DFT results

MnGa2PuO8 (Cmmm) | r2SCAN shifted to the HSE06 gap | real part of the refractive index for E ∥ a at 589 nm: 2.80 | refractive index at 589 nm for light polarized along b: 2.57 | refractive index n$_{c}$ at 589 nm: 3.16
BaMoFeP$_{2}$ (No. 119) | DFT-r2SCAN | reflectivity (450 nm): 44 % | reflectivity (550 nm): 41 % | reflectivity (633 nm): 40 % | reflectivity (650 nm): 41 %
Ti$_{3}$Cr$_{2}$Si$_{3}$ (No. 193) | DFT-r2SCAN | interband imaginary permittivity ε″ at 3 eV: 14 | interband imaginary permittivity ε″ at 5 eV: 8.5
B13N2 (R-3m) | DFT-r2SCAN | resistivity × MFP, worst axis: 184 ×10⁻¹⁶ Ω m²
AgPtIO$_{6}$ (No. 163) | DFT-HSE06 | computed electronic band gap: 2.16 eV
Ag$_{5}$Cu$_{3}$F$_{12}$ (No. 189) | r2SCAN+U | net magnetization: 0.18 T | degree of spin polarisation at the Fermi energy: -91 %
C$_{5}$H$_{3}$CuN$_{5}$O$_{2}$ (No. 15) | r2SCAN+rVV10 | mean Cu Bader volume: 9.3 Å3 | mean C Bader volume: 8.3 Å3 | mean O Bader volume: 16.9 Å3 | mean N Bader volume: 13.6 Å3 | mean H Bader volume: 5.6 Å3
Ti$_{2}$CoRhBi$_{2}$ (No. 6) | DFT-r2SCAN | hull distance: 10 meV atom⁻¹ | cohesive energy per atom: 4.44 eV per atom | ρ$_{calc}$: 9.82 g/cm3 | formation energy per atom including spin-orbit coupling: -0.379 eV per atom
CaLaAgSe3 (Cmcm) | r2SCAN+rVV10 shifted to the HSE06 gap | real part of the refractive index for E ∥ a at 589 nm: 2.87 | refractive index at 589 nm for light polarized along b: 2.89 | refractive index n$_{c}$ at 589 nm: 2.82
Ba$_{2}$PdAuSb$_{2}$ (No. 187) | r2SCAN+rVV10 | interband imaginary permittivity ε″ at 3 eV: 6.9 | interband imaginary permittivity ε″ at 5 eV: 6.7
Mg6ZnGa2 (Immm) | DFT-r2SCAN | Fermi-level density of states: 0.44 per eV per atom
AgHfSi$_{2}$O$_{7}$ (No. 5) | DFT-r2SCAN | ρ$_{calc}$: 5.61 g/cm3
SrNiCuSi (No. 160) | DFT-r2SCAN | bulk modulus: 79 GPa
CuCrV$_{4}$O$_{12}$ (No. 5) | r2SCAN+U | K/μ: 2.19 | longitudinal sound velocity v$_{L}$: 5.75 km/s | shear-wave speed c$_{s}$: 3.06 km/s | mean sound speed: 3.42 km/s | Debye temperature: 432 K | glass limit of κ$_{lat}$: 1.2 W/mK
AgScS$_{2}$ (No. 156) | DFT-r2SCAN | K/μ: 3.60 | longitudinal sound velocity v$_{L}$: 4.85 km/s | shear-wave speed c$_{s}$: 2.18 km/s | mean sound speed: 2.46 km/s | Debye temperature: 266 K | glass limit of κ$_{lat}$: 0.68 W/mK
Ta$_{2}$Al$_{3}$ (No. 43) | DFT-r2SCAN | tantalum 5d occupation number per atom: 4.3 | occupied Ta 5d band centre relative to E$_{F}$: -2.54 eV | aluminum 3p occupation number per atom: 2.2 | occupied Al 3p band centre relative to E$_{F}$: -4.13 eV